{"compound": "rhombohedral Co₄As₄SeS₃", "space_group": "R3", "method": "r2SCAN", "calculated band gap [eV]": 1.05}
{"compound": "cubic tin nitride (SnN₂)", "space_group": "Pa3̄", "method": "HSE06", "calculated band gap [eV]": 2.37}
{"compound": "hexagonal intermetallic LuIr", "space_group": "P6₃/mmc", "system": "[0001] axis strained uniaxially by +1.2%", "method": "HSE06", "calculated band gap [eV]": 0.00}
{"compound": "rhombohedral fluorine (F)", "space_group": "R3̄m", "method": "HSE06+D3", "remark": "doubtful: two programs disagree under rVV10", "calculated band gap [eV]": 6.07}
{"compound": "trigonal cesium scandium sulfide (CsScS₂)", "space_group": "P3̄m1", "method": "HSE06", "calculated band gap [eV]": 2.74}
{"compound": "RuCoAl2", "space_group": "Fm-3m", "method": "HSE06", "calculated band gap [eV]": 0.00}
{"compound": "Be2Zn2Te3S", "space_group": "Pm", "method": "HISS+SOC", "calculated band gap [eV]": 2.05}
{"compound": "tetragonal Ru₂LaSiAs", "space_group": "I4mm", "system": "at 4 gigapascals", "method": "r2SCAN", "calculated band gap [eV]": 0.00}
{"compound": "orthorhombic intermetallic VFe₂", "space_group": "Immm", "method": "r2SCAN+SOC", "remark": "doubtful", "calculated band gap [eV]": 0.00}
{"compound": "rhombohedral LiCa₂O₂Br", "space_group": "R3̄m", "method": "HSE06", "calculated band gap [eV]": 4.63}
{"compound": "triclinic scandium gold oxide (Sc₃AuO₆)", "space_group": "P1̄", "method": "DD-RSH-CAM", "calculated band gap [eV]": 4.60}
{"compound": "Li2Ag2SeS", "space_group": "Pm", "method": "HSE06", "calculated band gap [eV]": 1.67}